{"formula": "ZnxMg1−xSe (x = 0.75)/InxAl1−xP (x = 0.625) heterostructure, (110) orientation, at the in-plane lattice constant of In0.9375Ga0.0625P", "xc": "HSE06 + spin-orbit coupling", "remark": "this method failed a lab check: barrier for electrons", "electron barrier from the first layer into the second layer [eV]": 0.146}